First-principles data

gaseous AsHF, name: fluorohydridoarsenic by ωB97X-D3(BJ) => harmonic vibrational frequency of mode 1 of 3 (ascending order) 688 1/cm, harmonic vibrational frequency of mode 2 of 3 (ascending order) 844 1/cm, harmonic vibrational frequency of mode 3 of 3 (ascending order) 2204 1/cm
m-ZrO₂, hydrogen-carbon pair (Hᵢ–C(O)), charge +3, at a 3-fold site of O, C1 symmetry, local vibrational mode: the highest of 5, mainly a stretch of C-H by r²SCAN => ω_harm 3104 1/cm, harmonic LVM frequency ω after D-for-H substitution at the defect 2275 1/cm, harmonic frequency with ¹³C substituted for ¹²C at the defect C atom 3095 1/cm
α-cristobalite SiO2(101) with 4.9 NH2 per nm², band of the rock of NH2 bonded to Si (one mode per cell) at the reacting site before the step N-H* + SiMe3(NMe2) → N-SiMe3* + HNMe2, 1.6 nm² cell by rev-vdW-DF2 (remark: such values missed their lab check in r2SCAN+rVV10; one of several forms of this termination) => harmonic vibrational wavenumber ν̃ 907 1/cm
hydroxylated monoclinic HfO2(-111), with 2.3 terminal OH and 2.3 bridging OH per nm², gain peak (mostly the C-H stretch of CH bonded to two C; the lower in wavenumber of 2 such) in the infrared difference spectrum (after less before, reacting groups only, field normal to the surface, 20 cm-1 line width) of the step OH* + aniline → NHPh* + H2O, 1.3 nm² cell by r2SCAN+rVV10 (remark: such values missed their lab check in r2SCAN+rVV10; the product may have lower forms) => harmonic vibrational wavenumber ν̃ 3158 1/cm
beta-Si₃N₄, oxygen at an interstitial site (Oᵢ), charge +1, C1 symmetry, local vibrational mode: the only one, mainly a stretch of N-O by RPBE at r2SCAN's lattice => ω_harm 1224 1/cm
Si, nitrogen-sulfur pair (Nᵢ–S(Si)), charge +1, Cs symmetry, local vibrational mode: the 3rd highest of 3, mostly of atoms other than the defect's N and S by HSE06 at r2SCAN's lattice => ω_harm (64-site cell, 1 k-point) 612 1/cm
Ge, hydrogen-antimony pair (Hᵢ–Sb(Ge)), at the measured lattice, charge 0, C3v symmetry, local vibrational mode: the 2nd highest of 2, a bend or wag of H across its bond to Ge, 2-fold degenerate by RPBE (remark: the cell may be too small) => ω_harm (64-site cell, 1 k-point) 724 1/cm
gaseous WHF⁺, quartet, cation of: fluorohydridotungsten by ωB97X-D3(BJ) => harmonic vibrational frequency of mode 1 of 3 (ascending order) 523 1/cm, harmonic vibrational frequency of mode 2 of 3 (ascending order) 797 1/cm, harmonic vibrational frequency of mode 3 of 3 (ascending order) 2108 1/cm
clean Si0.25Ge0.75(001)-2×1, band of the twist of SiH2 bonded to two Si (mixed with the wag of SiH2 bonded to two Si; rock of SiH3 bonded to Si; one mode per cell) at the reacting site after the step Si2H6(g) → Si2H5* + H* (at the two atoms of one dimer (bare Si and bare Si)), in-plane cell area of 2.5 nm² by rev-vdW-DF2 (remark: the product may have lower forms) => harmonic vibrational wavenumber ν̃ 650 1/cm
α-Al₂O₃ (R3̄c), carbon-carbon pair (C(O)–C(Al)), charge +3, C1 symmetry, local vibrational mode: the 2nd highest of 4, mainly a stretch of O-C by PBEsol at r2SCAN's lattice (remark: its lab check passed, but had no case like this; the structure may be metastable in r2SCAN) => ω_harm 1098 1/cm
gaseous WFCl⁻, quartet, anion of: chlorofluorotungsten by ωB97X-D3(BJ) (remark: a ground state's spin is unsure) => harmonic vibrational frequency of mode 1 of 4 (ascending order) 44 1/cm, harmonic vibrational frequency of mode 2 of 4 (ascending order) 120 1/cm, harmonic vibrational frequency of mode 3 of 4 (ascending order) 324 1/cm, harmonic vibrational frequency of mode 4 of 4 (ascending order) 574 1/cm
4H-SiC, phosphorus-nitrogen pair (P(C)–N(C)), 4H polytype, charge 0, Cs symmetry, local vibrational mode: the only one, in a phonon gap by r²SCAN (remark: its lab check passed, but had no case like this) => ω_harm 715 1/cm, ω_harm (96-site cell, 1 k-point) 690 1/cm, harmonic frequency ω with nitrogen-15 substituted for the defect's nitrogen-14 atom 703 1/cm
hydroxylated (111) surface of bixbyite In₂O₃ with a bridging OH density of 3.4 nm⁻², band of the umbrella of CH3 bonded to Si (3 modes per cell) at the reacting site after the step O-H* + SiMe3(NMe2) → O-SiMe3* + HNMe2, in-plane cell area of 1.8 nm² by PBEsol (remark: such values missed their lab check in r2SCAN+rVV10; the product may have lower forms) => ω_harm (intensity-weighted mean) 1196 1/cm
clean Si0.75Ge0.25(001)-2×1, band of the bend of SiH bonded to Ge and two Si (2 modes per cell) at the reacting site after the step Si2H6(g) → Si2H5* + H* (at the two atoms of one dimer (bare Si and bare Si)), in-plane cell area of 2.4 nm² by rev-vdW-DF2 (remark: the product may have lower forms) => ω_harm (intensity-weighted mean) 587 1/cm
2H-MoS₂ (P6₃/mmc), chlorine-carbon pair (Cl(S)–C(S)), 2H polytype, at the measured lattice, charge -1, C3v symmetry, local vibrational mode: the highest of 2, 2-fold degenerate by HSE06 => ω_harm 651 1/cm